Simulation summary

r2SCAN meta-GGA predicts that a (010)-oriented surface of ordered Hf₀.₅Zr₁.₅S₃ (C2/m, #12) (10.7 Å thin film) has an average nearest-neighbor distance ⟨dNN⟩ of 2.514 Å, a slab thickness between the outermost nuclei of 9.095 Å and a smallest interatomic separation of 2.452 Å.
DFT (PBEsol) predicts that a (11-20) thin film of AlGa₃PSb₃ (about 8 Å thick, orientation given in the ordered crystal's axes, with bismuth in place of the outermost antimony) has an average nearest-neighbor distance ⟨dNN⟩ of 2.534 Å, a thickness between the outermost atoms of 7.341 Å and a distance from a substituted site to the nearest host atom in the film of 2.668 Å.
r2SCAN meta-GGA gives the (110) surface of Ti2GeSi3 (Pmm2) (9.0 Å film) an average nearest-neighbor distance ⟨dNN⟩ of 2.579 Å, a slab thickness between the outermost nuclei of 6.950 Å and a smallest interatomic separation of 2.442 Å.
r2SCAN meta-GGA gives the (11-20) surface of BaTaRhO6 (P312) (10.5 Å film) an average nearest-neighbor distance ⟨dNN⟩ of 1.956 Å, a slab thickness between the outermost nuclei of 10.40 Å and a smallest interatomic separation of 1.698 Å.
DFT (PBEsol) gives a (110) film of CoV (about 10 Å thick, with Ru for the outermost Co) an average nearest-neighbor distance ⟨dNN⟩ of 2.459 Å, a thickness between the outermost atoms of 8.412 Å and a distance from a substituted site to the nearest host atom in the film of 2.433 Å.
r2SCAN+rVV10 gives a sheet of In2PbF4 (I4/mmm) (4 layers) an average nearest-neighbor distance ⟨dNN⟩ of 2.459 Å, a thickness between the outermost atoms of 29.60 Å and a mean interlayer distance of 7.923 Å.
r2SCAN meta-GGA predicts that a (10-10)-oriented surface of Pd₆Ge₂As (P-62m, #189) (5.9 Å thin film) has an average nearest-neighbor distance ⟨dNN⟩ of 2.497 Å, a slab thickness between the outermost nuclei of 4.280 Å and a smallest interatomic separation of 2.479 Å.
r2SCAN meta-GGA predicts that a (11-20)-oriented surface of Ni-Cu-Al compound Ni₂CuAl₄ (R3m, #160) (6.9 Å thin film) has an average nearest-neighbor distance ⟨dNN⟩ of 2.391 Å, a slab thickness between the outermost nuclei of 5.691 Å and a smallest interatomic separation of 2.309 Å.
HSE06+D3 gives a nanosheet of TiS₂I₂ (P-1, #2) (2-layer stack) an average nearest-neighbor distance ⟨dNN⟩ of 2.421 Å, a thickness between the outermost atoms of 10.78 Å and a mean interlayer distance of 6.971 Å.
r2SCAN meta-GGA gives a (101)-oriented surface of Hf-Ir-Co compound Hf₂IrCo₂ (P4/mbm, #127) (9.1 Å thin film) an average nearest-neighbor distance ⟨dNN⟩ of 2.403 Å, a slab thickness between the outermost nuclei of 8.196 Å and a smallest interatomic separation of 2.197 Å.
r2SCAN meta-GGA gives a (11-20)-oriented surface of potassium thallium gold telluride (KTlAu₂Te₂) (P-3m1, #164) (11.6 Å thin film) an average nearest-neighbor distance ⟨dNN⟩ of 2.882 Å, a slab thickness between the outermost nuclei of 10.01 Å and a smallest interatomic separation of 2.593 Å.
r2SCAN meta-GGA predicts that a (110)-oriented surface of Ti-Nb-Mo compound TiNb₂Mo (F-43m, #216) (6.8 Å thin film) has an average nearest-neighbor distance ⟨dNN⟩ of 2.727 Å, a slab thickness between the outermost nuclei of 4.667 Å and a smallest interatomic separation of 2.694 Å.
r2SCAN meta-GGA gives a (101)-oriented surface of Ta-Nb-Mo compound TaNb₂Mo₃ (P4/mmm, #123) (12.1 Å thin film) an average nearest-neighbor distance ⟨dNN⟩ of 2.697 Å, a slab thickness between the outermost nuclei of 10.84 Å and a smallest interatomic separation of 2.593 Å.
HSE06 hybrid DFT predicts that a (110)-oriented surface of Cd₂OS (Cmc2₁, #36) (3.5 Å thin film) has an average nearest-neighbor distance ⟨dNN⟩ of 2.169 Å, a slab thickness between the outermost nuclei of 2.873 Å and a smallest interatomic separation of 2.078 Å.
DFT (PBEsol) gives a (110)-oriented surface of Fe-Co-Ni compound Fe₃Co₂Ni₃ (P4mm, #99) (5.2 Å thin film) an average nearest-neighbor distance ⟨dNN⟩ of 2.411 Å, a slab thickness between the outermost nuclei of 3.575 Å and a smallest interatomic separation of 2.382 Å.
r2SCAN meta-GGA gives a (100)-oriented surface of Ba-Zn-Al compound BaZnAl₃ (I-4m2, #119) (13.4 Å thin film) an average nearest-neighbor distance ⟨dNN⟩ of 2.821 Å, a slab thickness between the outermost nuclei of 11.74 Å and a smallest interatomic separation of 2.594 Å.
DFT (PBEsol) predicts that a (100)-oriented surface of Ru-Ir-Co compound RuIr₂Co (I4/mmm, #139) (5.6 Å thin film) (remark: doubtful) has an average nearest-neighbor distance ⟨dNN⟩ of 2.574 Å, a slab thickness between the outermost nuclei of 3.611 Å and a smallest interatomic separation of 2.550 Å.
r2SCAN meta-GGA predicts that the (101) surface of Mg4Pd5Cu (P4/mmm) (12.3 Å film) has an average nearest-neighbor distance ⟨dNN⟩ of 2.638 Å, a slab thickness between the outermost nuclei of 11.67 Å and a smallest interatomic separation of 2.554 Å.
r2SCAN meta-GGA gives a (11-20)-oriented surface of NbTa₂SiC₄ (P3m1, #156) (4.9 Å thin film) an average nearest-neighbor distance ⟨dNN⟩ of 1.945 Å, a slab thickness between the outermost nuclei of 3.547 Å and a smallest interatomic separation of 1.807 Å.
r2SCAN meta-GGA gives the (101) surface of YCu4Zn2 (I4/mmm) (11.6 Å film) an average nearest-neighbor distance ⟨dNN⟩ of 2.485 Å, a slab thickness between the outermost nuclei of 9.956 Å and a smallest interatomic separation of 2.368 Å.
r2SCAN meta-GGA predicts that the (110) surface of Ti2Pt2GaSb (I-42d) (6.4 Å film) has an average nearest-neighbor distance ⟨dNN⟩ of 2.547 Å, a slab thickness between the outermost nuclei of 4.816 Å and a smallest interatomic separation of 2.499 Å.
r2SCAN meta-GGA gives a (111)-oriented surface of titanium tin oxide (Ti₆Sn₂O) (Fm-3m, #225) (14.3 Å thin film) an average nearest-neighbor distance ⟨dNN⟩ of 2.289 Å, a slab thickness between the outermost nuclei of 12.55 Å and a smallest interatomic separation of 2.047 Å.
r2SCAN meta-GGA predicts that the (11-20) surface of Ti2TaNbC3 (R3m) (6.2 Å film) has an average nearest-neighbor distance ⟨dNN⟩ of 2.052 Å, a slab thickness between the outermost nuclei of 4.740 Å and a smallest interatomic separation of 2.002 Å.
HSE06 hybrid DFT gives a (100)-oriented surface of yttrium scandium gallium nitride (Y₂Sc₃GaN₆) (C2/m, #12) (13.7 Å thin film) an average nearest-neighbor distance ⟨dNN⟩ of 2.172 Å, a slab thickness between the outermost nuclei of 11.42 Å and a smallest interatomic separation of 2.056 Å.